Computed values

formula & space group & case & method & remark & result \\
\hline
Al$_{3}$Li & No. 221 & O in an interstitial position & r2SCAN + defect scattering theory & not checked against measurements & residual resistivity increase per at.% of defects, dilute limit 7.19 μΩ cm per at.% \\
stack of 5 WS$_{2}$ monolayers arranged as AbA BcB AbA CaC AbA & - & stacking sequence read from the bottom up, capital letters denote anions & DFT (LDA) & not checked against measurements & interlayer distance between the facing atomic planes of layers 1 and 2 from the bottom 2.936 Å; interlayer distance between the facing atomic planes of layers 2 and 3 from the bottom 2.942 Å; interlayer distance between the facing atomic planes of layers 3 and 4 from the bottom 2.944 Å; interlayer distance between the facing atomic planes of layers 4 and 5 from the bottom 2.939 Å \\
N occupying the oxygen site in underdense a-InGaZnO$_{4}$ (ρ = 5.24 g cm⁻³) & - & O site, first shell in the undefected cell: 2 Zn at 1.99, 2.00 Å + 2 In at 2.05, 2.16 Å & DFT-HSE06 & a learned potential made the glass; not checked against measurements, and a related check on crystals missed; a single hole may be bound too weakly; one site in one model & effective U parameter (correlation energy) -0.30 eV \\
pair of neutral F and I atoms in vacuum & - & lowest state found, classical two-body scattering using the repulsive portion of V(R), COM collision energy & scalar-relativistic LDA & not checked against measurements & diffusion cross section at 100 eV 3.20 Å²; diffusion cross section at 300 eV 1.98 Å²; diffusion cross section at 1000 eV 0.973 Å²; diffusion cross section at 3000 eV 0.453 Å² \\
gas-phase oxidative addition of H$_{2}$O to Ni(CO)$_{3}$ to form NiH(OH)(CO)$_{3}$ & - & - & ωB97M-V on a saddle from the learned potential OrbMol-v2 & not checked against measurements; DFT didn't confirm this saddle & singlet transition-state energy without ZPE relative to the free reactants 182.6 kJ/mol \\
gas-phase dissociative ionization e⁻ + MgCl(SMe) → Mg(SMe)⁺ + Cl + 2 e⁻ & - & - & r2SCAN-D4//ωB97X-D3(BJ) & not checked against measurements & E$_{th}$ (thermochemical, 0 K) 11.84 eV \\
CoSi$_{2}$ (cobalt disilicide) & No. 225 & CaF2-type, tensile loading along [111] at a fixed hydrostatic tensile stress of 2 GPa, remaining stresses relaxed, σ and ε referenced to the hydrostatic state & RPBE & - & σ$_{true}$ at 1% tensile strain 2.05 GPa; σ$_{true}$ at 2.5% tensile strain 4.84 GPa; σ$_{true}$ at 5% tensile strain 8.28 GPa; σ$_{true}$ at 6.2% tensile strain 8.82 GPa; σ$_{true}$ at 7.5% tensile strain 9.01 GPa; σ$_{true}$ at 8.8% tensile strain 9.33 GPa \\
the reaction Ta((CH3)3CN)(N(CH3)2)* → Ta((CH3)3CN)* + N(CH3)2* on N-terminated ε-TaN(10-11) & - & - & harmonic transition-state theory on rev-vdW-DF2 & this method missed its lab check on barriers; only an estimate, as no saddle converged & log₁₀ of the forward rate constant k$_{f}$ (s⁻¹) at 200 °C 7.0; log₁₀ of the forward rate constant k$_{f}$ (s⁻¹) at 300 °C 8.0; log₁₀ of the forward rate constant k$_{f}$ (s⁻¹) at 400 °C 8.8; log10 of the reverse rate constant in s⁻¹ at 300 °C, per site at unit coverages 11.2 \\
am-Al$_{2}$O$_{3}$ with a surface OH concentration of 7.2 per nm² & - & C atom (in C12H33HfN4; bonded to 3 H and N; one of 4 alike) of reacted Hf(NEtMe)4 (turned into C12H33HfN4 (with H from the slab, on O)), coverage 0.45 × 10¹⁴ cm⁻² & HSE06 ΔSCF on r2SCAN+rVV10 geometries & not checked against measurements; one small patch, and a learned potential made the glass; the surface is metastable, as it has a lower form; other products may be lower & E$_{B}$(C 1s) − E$_{B}$(C 1s of C bonded to 3 H and one N in gaseous TEMAH) -0.13 eV \\
lone Cu adatom on the Al-alloyed Ru(0001) surface, with Al in 25% of top-layer sites & - & - & DFT-PBEsol & not checked against measurements; the added element's arrangement is assumed & activation energy for adatom hopping along the easiest direction 0.325 eV \\
HCHO adsorbed on CoSi(100) exposing both Co and Si atoms & - & - & RPBE//rev-vdW-DF2 & the same calculation in rev-vdW-DF2 missed its lab check & energy of adsorption (negative = exothermic) -0.81 eV; E$_{form}$ (ref. CH$_{4}$(g), H$_{2}$O(g), H$_{2}$(g)) 1.56 eV \\
free-standing (110) slab of monoclinic (P21/c) ZrO$_{2}$ with 8 cation layers & - & adsorbate-free (1 × 2) surface unit cell & r2SCAN+rVV10 & not checked against measurements & effective coordination number (ECN) in cation layer 1 from the surface, top and bottom averaged 5.3; effective coordination number (ECN) in cation layer 2 from the surface, top and bottom averaged 6.5; effective coordination number (ECN) in cation layer 3 from the surface, top and bottom averaged 6.7; effective coordination number (ECN) in cation layer 4 from the surface, top and bottom averaged 6.7 \\
Al(N(CH$_{3}$)$_{2}$)F$_{2}$* → AlF$_{2}$* + N(CH$_{3}$)$_{2}$* over the Al/Ni-terminated NiAl (110) surface & - & - & rev-vdW-DF2 & - & Al–N distance in the transition state, breaking bond 3.07 Å; TS imaginary mode frequency with a frozen slab (absolute value) 57 cm^-1; net atomic Bader charges summed over the adsorbate in the transition state -0.52 e; ZPVE correction to the forward barrier height -0.06 eV \\
Al(N(CH$_{3}$)$_{2}$)2(acac) on Al/Rh-terminated RhAl(110) & - & acac: acetylacetonate & detailed balance with unit sticking on optB88-vdW//rev-vdW-DF2 & the same calculation in rev-vdW-DF2 missed its lab check on binding energies & lg(k$_{des}$/s⁻¹) at T = 200 °C -1.9; lg(k$_{des}$/s⁻¹) at T = 300 °C 2.3; lg(k$_{des}$/s⁻¹) at T = 400 °C 5.3 \\
reaction TiF(a) → Ti(a) + F(a) on TiN(100) with a mixed N/Ti termination & - & - & rev-vdW-DF2 & this method puts whole depositions too far uphill & reaction energy relative to isolated adsorbed species, without coadsorbate interactions 1.06 eV \\
amorphous In$_{2}$O$_{3}$ (a-In$_{2}$O$_{3}$) & - & O atom (bonded to 3 In; 2.52 Å from the defect) at an O vacancy holding one H (charge +1; as H on metal; the missing O was bonded to 4 In; nearest metals In at 1.8 Å, In at 2.6 Å, In at 2.6 Å, In at 3.6 Å and In at 3.6 Å) & LAK on r2SCAN geometries & such values missed their lab check; a learned potential made the glass; includes a lasting rearrangement of the glass & ¹⁷O quadrupole coupling constant (C_Q) 3.27 MHz \\
HCl/GaN(10$\bar{1}$0) (4.1 molecules nm⁻² adsorbed on the clean surface) & - & removal of one surface atom as GaCl3(g), surface unit cell of 0.99 nm² & rev-vdW-DF2//r2SCAN+rVV10 & not checked against measurements; an upper bound & energy of removal at the most favourable site found, using surface ligands where any are needed 6.11 eV \\
NiCl$_{2}$(10$\bar{1}$4) slab with one more NiCl$_{2}$ unit & - & reaction Ni* + 2 Cl* + Hacac(g) → NiCl(acac)(g) + HCl(g) at the added Ni atom (originally bonded to 4 Cl), surface unit cell of 1.44 nm² & RPBE//r2SCAN+rVV10 & r2SCAN+rVV10 missed its lab check on which materials etch; its electronic state is in doubt & overall reaction energy, normalized per atom removed 0.21 eV \\
OSG network (SiCOH) of composition Si$_{30}$C$_{10}$O$_{55}$H$_{30}$ with a third as many CH3 groups as silicon atoms & - & reaction Si-CH3 + NH3 → Si-NH2 + CH4 of one molecule with one Si-CH3 bond, before the molecule arrives at one representative 1.83 Å Si–C bond, attacked Si coordinated by 3 O and 1 C, leaving C by 3 H and 1 Si at 110°, 111° and 111° to that bond & r2SCAN+rVV10 & the glass is a bond-switching model & atoms-in-molecules (AIM) charge on the Si undergoing attack 3.15 e; net atomic charge of the leaving C from Bader analysis -0.80 e \\
amorphous InGaZnO_x (In/Ga/Zn molar ratio 3/1/2) & - & O atom (bonded to 2 In and 2 Zn; 2.98 Å from the defect) at interstitial H (charge -1; as H on metal; nearest metals In at 1.8 Å, In at 2.0 Å, In at 2.8 Å, In at 3.0 Å and In at 3.4 Å) & LAK on r2SCAN geometries & such values missed their lab check; a learned potential made the glass; usually not the lowest form at this charge; includes a lasting rearrangement of the glass & ¹⁷O quadrupole coupling constant (C_Q) -2.41 MHz \\
gas-phase dissociation Ru(CO)2(CNMe)⁺ → Ru(CO)(CNMe)⁺ + CO & - & CNMe: methyl isocyanide & ωB97M-V//ωB97X-D3(BJ) & not checked against measurements; unsure, as CCSD(T) disagrees & dissociation energy D_0 1.63 eV \\
Σ5 (210)[001] symmetric tilt grain boundary in diamond-cubic Ge & - & - & DFT-HSE06 & not checked against measurements & work of separation, W$_{sep}$ 2.01 J/m² \\
gas-phase dissociation SnH3(NMe2) → SnH3 + NMe2 & - & - & PBE0-D3(BJ)//ωB97X-D3(BJ) & not checked against measurements & 0 K bond dissociation energy 2.40 eV \\
gas-phase dissociative electron attachment e⁻ + ScHEt2 → ScHEt + C2H5⁻ & - & - & ωB97M-V//ωB97X-D3(BJ) & not checked against measurements & E$_{th}$ (thermochemical, 0 K) 3.11 eV \\
SiH* on Pt(111) & - & 1.29 nm² surface supercell & optB88-vdW//rev-vdW-DF2 & the surface itself rearranges; may be far too high, as forms that rebuild the surface were set aside & mean formation energy per adsorbate at 7.8 per nm², against SiH$_{4}$(g) and H$_{2}$(g) -1.76 eV \\
single Ir adatom on 3% biaxially tensile-strained Cu(110) & - & - & RPBE & the same calculation in r2SCAN+rVV10 missed its lab check on metal adatoms; the adatom is metastable, as it's lower once it enters or rearranges the surface & adatom binding energy relative to the free atom (negative = bound) -4.788 eV \\
F-terminated wurtzite ZnO(10$\bar{1}$0) with 11.9 F/nm² & - & top Zn atom (originally bonded to 4 F and 1 O) carrying 1 PMe3, surface unit cell of 1.34 nm² & r2SCAN+rVV10 & a state may be metastable; the surface is metastable, as it has a lower form & atoms-in-molecules (AIM) Bader charge of Zn 1.23 e; total ligand charge from Bader analysis 0.39 e; outward movement of the Zn atom -0.13 Å; shortest Zn–surface bond length 1.95 Å; number of remaining Zn–surface bonds 4 \\
amorphous Ga-Zn oxide (Ga:Zn = 1:5) & - & Zn atom (bonded to 5 O; 3.84 Å from the defect) at interstitial H (charge -1; as H on metal; nearest metals Zn at 1.6 Å, Zn at 1.8 Å, Zn at 1.9 Å, Zn at 3.3 Å and Zn at 3.4 Å) & DFT-r2SCAN & not checked against measurements; a learned potential made the glass; usually not the lowest form at this charge; without the cell's charged background, about 0.2 eV higher per unit of positive charge; with the core hole its sign may differ & Zn 1s binding energy shift without final-state effects, relative to the Zn average in the defect-free film -0.49 eV; initial-state ΔBE(Zn 1s) vs. the same atom without the defect -0.24 eV \\
amorphous In-Zn oxide (In:Zn = 1:1) & - & 12 O atoms (those within 4 Å of the defect) at an O vacancy (charge +2; the missing O was bonded to 1 In and 3 Zn; nearest metals Zn at 2.0 Å, Zn at 2.2 Å, Zn at 2.5 Å, In at 2.6 Å and Zn at 3.4 Å) & DFT-r2SCAN & not checked against measurements; a learned potential made the glass; without the cell's charged background, about 0.2 eV higher per unit of positive charge & mean initial-state chemical shift in O 1s binding energy with respect to the same sites in the defect-free host 0.24 eV \\
SrTiO$_{3}$ in its perovskite form & - & (001)-oriented film under -3% biaxial strain, space group I4cm & r2SCAN+rVV10 & not checked against measurements & mean bond distance around Sr 2.678 Å; shortest Sr–ligand distance 2.526 Å; ECN of Sr 10.6; maximum deviation of strontium from its ideal crystallographic position 0.08 Å; mean bond distance around Ti 1.920 Å; shortest Ti–ligand distance 1.867 Å \\
(3-aminopropyl)triethoxysilane adsorbed on amorphous SiO2 with 4.1 OH per nm² & - & coverage 0.69 per nm², intact & r2SCAN+rVV10 & one small patch, and a learned potential made the glass; the surface is metastable, as it has a lower form & q$_{ads}$ (Bader, net) 0.17 e; vacuum level shift upon adsorption -0.94 eV \\
the gas-phase reaction AlHMe2 → AlMe + CH4 & - & - & transition-state theory on ωB97M(2)//PBE0-D3(BJ) & not checked against measurements & log10 of the high-pressure-limit unimolecular rate constant k∞ in s⁻¹ at 200 °C -22.2; log10 of the high-pressure-limit unimolecular rate constant k∞ in s⁻¹ at 300 °C -15.9; log10 of the high-pressure-limit unimolecular rate constant k∞ in s⁻¹ at 400 °C -11.5 \\